crystal  symmetry  system  functional  remark  surface formation energy [J/m^2]
Cu3GaTe4 (010)  Pmn2_1, orthorhombic  -  r²SCAN+rVV10  -  0.47
SrNdCrO4 (107)  I4mm, tetragonal  -  r²SCAN  may be polar  1.58
In2SbAs (110)  P-4m2, tetragonal  -  r²SCAN  -  0.60
CdSiAsP  I212121  (110) surface  r²SCAN  -  0.71